Calculated properties

1. Sc<sub>3</sub>URe<sub>8</sub> [#156], neutral vacant rhenium site (site 3 of 4), 36-atom cell, from the pure elements: DFT (r2SCAN) (remark: doubtful: it includes the strain energy of another functional's geometry) formation enthalpy 3.06 eV